Computed values

Compound	Symmetry	System	Theory	Remark	Result	expt.
La12In20O47Te	P1	-	HSE06	-	computed energy gap 2.33 eV	-
Ta2NbRu3	Pmma	-	r2SCAN	-	cell volume per atom 15.7 Å3/atom	-
Co$_{3}$FeZr$_{2}$	R$\bar{3}$m, rhombohedral	-	r2SCAN	-	elastic shear modulus 61 GPa; Young's modulus (Y) 161 GPa	-
(101)-oriented TeSO$_{5}$ surface	P$\bar{1}$, triclinic	-	r2SCAN	-	γ$_{surf}$ 0.20 J m-2	-
pyrochlore Sc2Si2O7	Fd-3m	interstitial Al	r2SCAN, against HSE06's band edges	-	distance of the deepest charge transition level from the closer band edge 1.69 eV	-
AgBa$_{6}$O$_{2}$	R$\bar{3}$, rhombohedral	-	r2SCAN+rVV10	-	cell volume per atom 38.1 Å3/atom	-
tetragonal silver indium selenide	-	-	DD-r2SCANH with spin-orbit coupling	-	DD-r2SCANH minimum direct gap minus fundamental gap 0.00 eV	-
Ge (germanium)	-	(111) surface	r2SCAN	-	γ$_{surf}$ 1.35 J m-2	surface energy = 1.06 J/m² ((111) face, specific surface energy of cleavage plane, near liquid nitrogen temperature)
Mn$_{3}$Si (trimanganese silicide)	P6$_{3}$/mmc, hexagonal	-	r2SCAN	-	mass per unit volume 6.36 g/cm^3; energy relative to competing phases 76 meV atom⁻¹; E$_{coh}$ per atom 3.80 eV per atom; density of states at the Fermi level 0.50 per eV per atom	Mn3Si (β): density = 6.6 g/cm³ (high-temperature form)
Zn3Mn9O16	P-4m2	-	HSE06	-	computed smallest direct gap 2.92 eV; mass per unit volume 5.14 g/cm^3; energy relative to competing phases 1 meV atom⁻¹	-
Mo$_{16}$Mg$_{7}$PbO$_{32}$	I$\bar{4}$2m, tetragonal	-	r2SCAN+U	-	elastic shear modulus 42 GPa; Young's modulus (Y) 116 GPa	-
(0001)-oriented Hf$_{5}$Si$_{3}$ surface	P6$_{3}$/mcm, hexagonal	-	r2SCAN+rVV10	-	γ$_{surf}$ 2.30 J m-2	-
AlGa$_{2}$N$_{3}$	Imm2, orthorhombic	-	HSE06 with spin-orbit coupling where it matters, at 300 K	-	conduction-band DOS effective mass from HSE06 0.24 m_0	-
PdO$_{2}$ (palladium dioxide)	Pnnm, orthorhombic	-	r2SCAN	-	bulk modulus B$_{0}$ 208 GPa	-
alpha-WB	I41/amd	dilute Si solute	r2SCAN	-	B-site substitutional solution enthalpy of Si 1.63 eV; E$_{sol}$(Si_B) at the solubility limit 2.10 eV; Si_B defect relaxation volume ΔV$_{rel}$ 7.5 Å³	-
VCr$_{2}$Li$_{3}$O$_{6}$	C2/m, monoclinic	-	r2SCAN+U	the magnetic order is undecided	largest atom-resolved magnetic moment 2.42 μ_B; saturation magnetic polarisation J$_{s}$ 0.44 T	-